First-principles data

Ca2CrH6 (space group Fm-3m, no. 225) by r²SCAN → average Bader charge of Ca 1.48 e, average Bader charge of Cr 0.86 e, average Bader charge of H -0.64 e
Ag2BaS2Se2Sn (space group C2, no. 5) by r²SCAN+rVV10 → average Bader charge of Ag 0.33 e, average Bader charge of Ba 1.52 e, average Bader charge of Sn 1.44 e, average Bader charge of Se -0.85 e, average Bader charge of S -0.96 e